Simulation summary

one Na atom on free-standing monolayer 1H-MoS2 with a vacancy of one Mo and three of its S neighbours (cut from the upper face) by r2SCAN+rVV10 (remark: this method missed its lab check) -> E_bind at the most favourable binding site, free-atom reference, positive when bound 2.54 eV, transition-state energy relative to the isolated atom, for passage through the sheet -0.80 eV, energy change on moving one Na atom from the bulk to its most stable site -1.40 eV, energy relative to bulk Na at the transition state for passing through 0.33 eV, lowest-energy-site energy with respect to an adatom on the pristine monolayer -1.04 eV, energy difference between the penetration transition state and an adatom on the pristine sheet, positive if the transition state is higher 0.70 eV
one Cu atom on free-standing graphene with a single C vacancy, at 4% biaxial tension by r2SCAN+rVV10 (remark: this method missed its lab check) -> E_bind at the most favourable binding site, free-atom reference, positive when bound 5.09 eV, transition-state energy relative to the isolated atom, for passage through the sheet -4.56 eV, energy change on moving one Cu atom from the bulk to its most stable site -0.95 eV, energy relative to bulk Cu at the transition state for passing through -0.42 eV, lowest-energy-site energy with respect to an adatom on the pristine monolayer -4.31 eV, energy difference between the penetration transition state and an adatom on the pristine sheet, positive if the transition state is higher -3.78 eV